DFT results

According to r²SCAN+rVV10, a surface Ti atom (bonded to 5 N, and to Al of the adsorbate; 0.1 Å below the adsorbate-free surface's top heavy atom) beside the adsorbed product of the step AlMe3 → AlMe2* + Me* on pristine TiN (100) facet (coverage 0.86 × 10¹⁴ cm⁻²) (remark: the program warned about the relaxation's electronic state; the product may have lower forms) has a shortest Ti-N bond distance of 2.02 angstrom, a maximum Ti–N bond length of 2.24 angstrom and a Ti–Al bond length to the adsorbate of 2.69 angstrom.